Task: estimate the GGA-PBEsol result for the Cr_Ru defect in B2 ruthenium aluminide (remark: not checked against measurements).
Answer: diagonal component of the isotropic elastic dipole tensor, P11 = P22 = P33 (positive for lattice expansion) 1.4 eV

Task: estimate the r²SCAN result for the Pd_Co defect in CaF2-type cobalt disilicide (remark: not checked against measurements).
Answer: diagonal component of the isotropic elastic dipole tensor, P11 = P22 = P33 (positive for lattice expansion) 10.2 eV

Task: estimate the HSE result for the Rh_Si defect in zinc-blende Si0.5Ge0.5 (F-43m) (atomically ordered alloy, global-minimum geometry for each charge state q) (remark: not checked against measurements).
Answer: triply degenerate eigenvalue of the elastic dipole tensor (q = +1, EF = Ev, > 0 for dilatation of the crystal) -0.6 eV

Task: estimate the HSE result for the Be_C defect in cubic diamond (carbon) (lowest formation energy configuration for each q).
Answer: triply degenerate eigenvalue of the elastic dipole tensor (q = -2, EF = Ev, > 0 for dilatation of the crystal) 11.8 eV

Q: What does HSE give for the Al_i defect in silicon (Si) (in the lowest-energy configuration along its migration path) (remark: a rival form or path lies close; the same calculation in r2SCAN missed its lab check)?
A: The triply degenerate eigenvalue of the elastic dipole tensor (q = +1, EF = Ev, > 0 for dilatation of the crystal) is 7.7 eV.

Q: What does DD-r2SCAN give for the v_B defect in boron nitride (BN) (F-43m) (lowest formation energy configuration for each q) (remark: not checked against measurements)?
A: The diagonal component of the isotropic elastic dipole tensor, P11 = P22 = P33 (charge state 0, positive for lattice expansion) is 3.3 eV.

Q: What does RPBE give for the Au_Ni defect in beta-nickel monoaluminide (remark: not checked against measurements)?
A: The diagonal component of the isotropic elastic dipole tensor, P11 = P22 = P33 (positive for lattice expansion) is 8.4 eV.